First-principles data

- YScSe2 in R-3m: r2SCAN meta-GGA volume 22.1 Å³ per atom
- CdTiO3 in Pnma, gap: HSE06, wavelength: 589, thickness: 500: r2SCAN with independent particles and HSE06's gap, where absorption reaches 1 per μm E(α = 1 μm⁻¹) 3.94 eV
- V$_{2}$P$_{2}$O$_{7}$ in P2$_{1}$/c: r2SCAN+U maximum local magnetic moment 2.28 Bohr magnetons, μ$_{0M}$ 0.00 T, E(lowest non-FM order) − E(FM) -25 meV per magnetic atom
- K2CdGeSe2S2 in Fmm2: r2SCANh, of the electrons alone, at long wavelengths double refraction 0.342, optical refractive index 2.130
- NaLaScTaO$_{6}$ in Pc: DFT-LDA net magnetic moment μ 0.00 μB/atom
- MgPtTeO$_{6}$ in P$\bar{3}$1c: HSE06 hybrid DFT net magnetic moment μ 0.00 μB/atom
- LiMg$_{3}$Ti$_{2}$B$_{12}$ in P6mm, spin-orbit: if heavy: isotropic Eliashberg theory in r2SCAN T$_{c}$ (iso. Eliashberg, r2SCAN, incl. any SOC correction) 6.5 K
- Al$_{2}$Si$_{2}$O$_{7}$ in C2/c: r2SCAN meta-GGA bulk modulus 146 GPa